DFT results

1. CoCu₂Al₄ [C2/m], (001) in-plane biaxial strain of +3%: MACE-MPA-0 (machine-learned potential) strain energy E_s 9.120 meV atom⁻¹, average in-plane stress (tensile positive) 3.217 GPa